Simulation summary

C<sub>3</sub>BrN (P2<sub>1</sub>/m, No. 11), P = 2 GPa | DD-r²SCANH | computed lowest direct band-gap energy E<sub>dir</sub> 5.720 eV
Al2PAs (P3m1) | DD-r²SCANH | computed lowest direct band-gap energy E<sub>dir</sub> 3.023 eV
ScBiS3 (R3c), -0.8% uniaxial strain along [1-100] | GLLB-SC | computed lowest direct band-gap energy E<sub>dir</sub> 3.052 eV
Cd<sub>2</sub>Zn<sub>2</sub>S<sub>3</sub>Se (P3m1, No. 156) | HSE12 | computed lowest direct band-gap energy E<sub>dir</sub> 2.169 eV
KTe (Pbam, No. 55), -2.4% equibiaxial strain in (001), other strain components zero | DD-PBE0 | computed lowest direct band-gap energy E<sub>dir</sub> 1.791 eV
Mg<sub>2</sub>HgZnSe<sub>4</sub> (P-4m2, No. 115) | HSE06 hybrid DFT | computed lowest direct band-gap energy E<sub>dir</sub> 1.986 eV | hole eff. mass (directional harmonic avg.) 0.400 m0
ZrMo<sub>2</sub>O<sub>8</sub> (C2/c, No. 15) | OFR2 | computed lowest direct band-gap energy E<sub>dir</sub> 3.066 eV
Ga<sub>2</sub>AlPAs<sub>2</sub> (P3m1, No. 156) | ωB97X | computed lowest direct band-gap energy E<sub>dir</sub> 6.394 eV
AuBr<sub>3</sub> (R-3m, No. 166) | HSE06 hybrid DFT (remark: doubtful) | computed lowest direct band-gap energy E<sub>dir</sub> 0.275 eV
Ga<sub>5</sub>AlN<sub>6</sub> (Cmmm, No. 65) | HSE06 hybrid DFT | computed lowest direct band-gap energy E<sub>dir</sub> 2.775 eV
Na<sub>2</sub>AgBr<sub>3</sub> (Immm, No. 71) | r2SCAN meta-GGA | computed lowest direct band-gap energy E<sub>dir</sub> 3.248 eV
CdAlPSe (R3m, No. 160), lattice parameters set to ZnAlPSe values | r2SCAN meta-GGA | computed lowest direct band-gap energy E<sub>dir</sub> 2.647 eV